Calculated properties

With optB86b-vdW, we obtain for PbHg2SeTe2 [P3m1] (remark: doubtful: it includes the strain energy of another functional's geometry) a heat of formation of -0.17 eV/atom.

Calculations on Br1 F1 O1 Sn2 [Cmme] (+3.6% shear strain between [010] and [001]) with rVV10 yield a computed minimum direct band gap of 1.876 eV.